formula  system  method  remark  result
the coincidence interface of tetragonal MoSi2(110) with Ta-terminated WC-type TaN(0001)  matched at 4:9 surface cells, rotated by 0.1°, TaN strained by 2.8% and 2.5%  r2SCAN+rVV10  the same calculation in r2SCAN missed its lab check; an idealized interface  adhesion energy 5.17 J/m2
coherent interface of C54 TiSi2(001) with O-terminated α-quartz SiO2(0001)  surface meshes matched 1:1, azimuthal rotation 0.1°, epitaxial strains in SiO2 of -2.9% and -3.4%, Miller indices for a < b < c  PBEsol  the same calculation in r2SCAN missed its lab check; an idealized interface; the partner is strained, as a thick film wouldn't be; the bare oxygen-rich face may have a lower form  adhesion energy 5.74 J/m2
the bcc Mo(110) / Ti-terminated C49 TiSi2(010) junction  listed from the bottom up, matched at 9:5 surface cells, strained by up to 1.5%, close-packed rows parallel  PBEsol  the same calculation in r2SCAN missed its lab check; an idealized interface  work of adhesion between the lower Mo and the upper TiSi2 4.22 J/m2
fcc Cu(111) / AlAu2-terminated P21/m AuAl(101) junction  sequence from the lowest layer up, 11:2 near-coincidence of surface cells, strains within 2.1%, 7° rotation between one crystal's close-packed rows and the next's  PBEsol  the same calculation in r2SCAN missed its lab check; an idealized interface  work of adhesion between the lower Cu and the upper AuAl 2.49 J/m2
metal/barrier/metal stack of bcc Mo(110), 3 atomic planes of Ta-terminated NaCl-structure TaN(111), and bcc Mo(110)  written from the bottom layer up, lattice-matched with 6:5:6 surface cells, strains up to 0.9%, close-packed rows misoriented by 19° at the lower interface and 19° at the upper  r2SCAN  this method missed its lab check; an idealized interface  Wad between the TaN and the upper Mo 5.18 J/m2
fcc Cu(111) / bcc Mo(001) junction  sequence from the lowest layer up, 9:5 near-coincidence of surface cells, strains within 1.1%, 16° rotation between one crystal's close-packed rows and the next's  PBEsol  the same calculation in r2SCAN missed its lab check; an idealized interface  work of adhesion between bottom Cu and top Mo 3.56 J/m2
the fcc Rh(111) / 15 atomic planes of Ta-terminated rock-salt TaN(111) / fcc Rh(111) junction  listed from the bottom up, matched at 4:3:4 surface cells, strained by up to 0.1%, each crystal's close-packed rows turned from the last one's by 30° then 30°, the two leads twinned  RPBE  the same calculation in r2SCAN missed its lab check; an idealized interface; a lower structure may exist  Wad between the TaN and the upper Rh 5.13 J/m2
interface in the body-centred cubic Mo(110)/CsCl-type NiAl(110) stack  sequence from the lowest layer up, 6:4 near-coincidence of surface cells, strains within 2.5%, 16° rotation between one crystal's close-packed rows and the next's  r2SCAN  this method missed its lab check; an idealized interface  work of adhesion between the lower Mo and the upper NiAl 3.70 J/m2
BCC Ta (110)/HCP Ru (0001) heterostructure  layer sequence from the bottom, lattice-matched with 9:11 surface cells, maximum strain of 0.1%, close-packed rows rotated 5° from the crystal below, about 25% of atoms randomly exchanged between the two boundary planes, most stable of 3 small samples  RPBE  the same calculation in r2SCAN missed its lab check; the mixing is imposed, and needn't be stable  work of adhesion Wad of the Ta (lower)/Ru (upper) interface, including the energy of unmixing 5.05 J/m2
Pd3Si-terminated Fe2P-type Pd2Si(0001) / 7 atomic planes of N-terminated rock-salt TiN(111) / Pd3Si-terminated Fe2P-type Pd2Si(0001) junction  bottom-to-top order, 3:13:3 commensurate interface supercell (surface cells per layer), max. strain 2.6%, layer-to-layer twist of close-packed rows 7°, then 7°, top electrode twinned with respect to the bottom one  PBEsol  the same calculation in r2SCAN missed its lab check; an idealized interface  work of adhesion at the upper TiN/Pd2Si interface 1.79 J/m2
bcc W(110) / one sheet of 2H-MoS2 / bcc W(110) junction  bottom to top, 6:5:6 surface-cell match, max strain 1.2%, close-packed rows of each layer rotated 19° then 19° from the layer below, zigzag rows for the sheet  rev-vdW-DF2  the same calculation in r2SCAN missed its lab check; an idealized interface  work of adhesion (between the 2H-MoS2 and the upper W) 1.73 J/m²
bcc W(110) / 1 atomic plane of bcc Ta(110) / bcc W(110) junction  lowest layer listed first, strain within 2.7%, close-packed rows parallel  r2SCAN  this method missed its lab check; an idealized interface  thermodynamic work of adhesion, Ta/upper W interface 6.58 J/m2
coincidence interface of Mo(110) with TiN(001)  near-coincidence 12:10 cell, rotated through 26.2°, TiN layer under -1.9% and -4.1% in-plane strain  r2SCAN  this method missed its lab check; an idealized interface; the partner is strained, as a thick film wouldn't be  adhesion energy 2.20 J/m2; work of separation along the original interface plane, each face keeping its interfacial atoms 2.97 J/m2
hcp Ru(0001) / B20 PdAl(001) junction  sequence from the lowest layer up, 15:4 near-coincidence of surface cells, strains within 1%, 7° rotation between one crystal's close-packed rows and the next's  PBEsol  the same calculation in r2SCAN missed its lab check; an idealized interface  work of adhesion between the lower Ru and the upper PdAl 3.21 J/m2
the hcp Ru(0001) / Os2Al3-type Os2Al3(110) junction  listed from the bottom up, matched at 15:3 surface cells, strained by up to 1.3%, each crystal's close-packed rows turned from the last one's by 26°  RPBE  the same calculation in r2SCAN missed its lab check; an idealized interface  work of adhesion between the lower Ru and the upper Os2Al3 3.63 J/m2
fcc Cu(111) / Lu-terminated C15 Al2Lu(111) junction  sequence from the lowest layer up, 13:3 near-coincidence of surface cells, strains within 1.7%, 16° rotation between one crystal's close-packed rows and the next's  r2SCAN  this method missed its lab check; an idealized interface; it has moments that may be an artifact  work of adhesion between the lower Cu and the upper Al2Lu 2.79 J/m2
Al-terminated θ-CuAl2(110) / 3 atomic planes of Ta-terminated rock-salt TaN(111) / Al-terminated θ-CuAl2(110) junction  written from the bottom layer up, lattice-matched with 3:7:3 surface cells, strains up to 2.1%, close-packed rows misoriented by 17° at the lower interface and 17° at the upper  PBEsol  the same calculation in r2SCAN missed its lab check; an idealized interface; a layer is distorted or partly rebuilt  work of adhesion at the upper TaN/CuAl2 interface 3.28 J/m2
hcp-Ru(0001)/rocksalt-TiN(001) (2 atomic layers)/hcp-Ru(0001) junction  written from the bottom layer up, lattice-matched with 16:11:16 surface cells, strains up to 2.1%, close-packed rows misoriented by 4° at the lower interface and 4° at the upper  PBEsol  the same calculation in r2SCAN missed its lab check; an idealized interface  Wad between the TiN and the upper Ru 2.34 J/m2
hcp Ru(0001) / 1 atomic plane of hcp Ti(0001) / hcp Ru(0001) junction  written from the bottom layer up, lattice-matched with 16:13:16 surface cells, strains up to 1.5%, close-packed rows misoriented by 14° at the lower interface and 14° at the upper  RPBE  the same calculation in r2SCAN missed its lab check; an idealized interface  thermodynamic work of adhesion, Ti/upper Ru interface 4.43 J/m2
Ti-terminated rock-salt TiN(111) / L12 Al3Sc(111) junction  from bottom to top, 4:1 cell coincidence, strain no more than 1.8%, close-packed rows aligned  RPBE  the same calculation in r2SCAN missed its lab check; an idealized interface  W_adh for TiN (bottom)/Al3Sc (top) 3.41 J/m2
the fcc Cu(111) / ThSi2-type LaSi2(100) junction  listed from the bottom up, matched at 22:2 surface cells, strained by up to 2.5%, each crystal's close-packed rows turned from the last one's by 12°  RPBE  the same calculation in r2SCAN missed its lab check; an idealized interface  work of adhesion between the lower Cu and the upper LaSi2 1.45 J/m2
the MnP-type NiSi(010) / one sheet of graphene / MnP-type NiSi(010) junction  listed from the bottom up, matched at 3:16:3 surface cells, strained by up to 1.9%, each crystal's close-packed rows turned from the last one's by 10° then 10°, taking the sheet's zigzag rows  rev-vdW-DF2  the same calculation in r2SCAN missed its lab check; an idealized interface; a lower structure may exist  work of adhesion (between the graphene and the upper NiSi) 0.35 J/m²
C11b MoSi2(110) / one sheet of graphene / C11b MoSi2(110) junction  bottom to top, 4:13:4 surface-cell match, max strain 1.1%, close-packed rows of each layer rotated 16° then 16° from the layer below, zigzag rows for the sheet  r2SCAN+rVV10  the same calculation in r2SCAN missed its lab check; an idealized interface  work of adhesion (between the graphene and the upper MoSi2) 0.50 J/m²
the fcc Cu(111) / 2 atomic planes of bcc W(110) / fcc Cu(111) junction  listed from the bottom up, matched at 9:7:9 surface cells, strained by up to 1.7%, each crystal's close-packed rows turned from the last one's by 7° then 7°, the two leads aligned  RPBE  the same calculation in r2SCAN missed its lab check; an idealized interface  thermodynamic work of adhesion, W/upper Cu interface 2.98 J/m2
FeB-type TiSi(010) / 4 atomic planes of hcp Ru(0001) / FeB-type TiSi(010) junction  written from the bottom layer up, lattice-matched with 3:15:3 surface cells, strains up to 2.1%, close-packed rows misoriented by 8° at the lower interface and 8° at the upper  RPBE  the same calculation in r2SCAN missed its lab check; an idealized interface; a lower structure may exist  work of adhesion Wad between the Ru layer and the top TiSi layer 3.62 J/m2
the bcc Mo(110) / I4/mmm Al4Ca(100) junction  listed from the bottom up, matched at 21:3 surface cells, strained by up to 0.8%, each crystal's close-packed rows turned from the last one's by 9°  r2SCAN  this method missed its lab check; an idealized interface  work of adhesion between the lower Mo and the upper Al4Ca 3.06 J/m2
junction of face-centered cubic copper (111) and hexagonal close-packed ruthenium (0001)  listed from the bottom up, coherent, strained by up to 3.5%, close-packed rows parallel  RPBE  the same calculation in r2SCAN missed its lab check; an idealized interface  work of adhesion between bottom Cu and top Ru 2.91 J/m2
the C54 TiSi2(001) / 4 atomic planes of rock-salt TiN(001) / C54 TiSi2(001) junction  listed from the bottom up, matched at 5:12:5 surface cells, strained by up to 3.9%, each crystal's close-packed rows turned from the last one's by 15° then 15°, with a the shortest axis and c the longest  PBEsol  the same calculation in r2SCAN missed its lab check; an idealized interface  work of adhesion at the upper TiN/TiSi2 interface 1.69 J/m2
CsCl-type NiAl(110) / 4 atomic planes of W2N (fcc metal with ordered N in half of its octahedral holes)(001) / CsCl-type NiAl(110) junction  written from the bottom layer up, lattice-matched with 3:2:3 surface cells, strains up to 3.7%, close-packed rows misoriented by 11° at the lower interface and 11° at the upper  PBEsol  the same calculation in r2SCAN missed its lab check; an idealized interface  work of adhesion at the upper W2N/NiAl interface 2.95 J/m2
interface between Ti-terminated rocksalt TiN(111) and fcc Ir(111)  sequence from the lowest layer up, 13:16 near-coincidence of surface cells, strains within 0.4%, 14° rotation between one crystal's close-packed rows and the next's  RPBE  the same calculation in r2SCAN missed its lab check; an idealized interface  work of adhesion Wad of the TiN (lower)/Ir (upper) interface 5.04 J/m2
the L12 Al3Sc(111) / Si-terminated fluorite CoSi2(111) junction  listed from the bottom up, matched at 3:7 surface cells, strained by up to 0.3%, each crystal's close-packed rows turned from the last one's by 11°  RPBE  the same calculation in r2SCAN missed its lab check; an idealized interface  W_adh for Al3Sc (bottom)/CoSi2 (top) 1.85 J/m2
interface between bcc Mo(110) and C49-type HfSi2(001)  sequence from the lowest layer up, 12:3 near-coincidence of surface cells, strains within 2.9%, 17° rotation between one crystal's close-packed rows and the next's  PBEsol  the same calculation in r2SCAN missed its lab check; an idealized interface  work of adhesion between the lower Mo and the upper HfSi2 3.89 J/m2